Task: estimate the r²SCAN+U result for the (110) AlGa2O6V surface in C2/c (terminated by O over V, from the bulk band edges).
Answer: ionization energy 5.85 eV

Q: What does HSE06 hybrid DFT give for the (101) Gd5O12Y3 surface in I2_12_12_1 (terminated by GdO2 over O, from the bulk band edges)?
A: The ionization energy is 5.83 eV.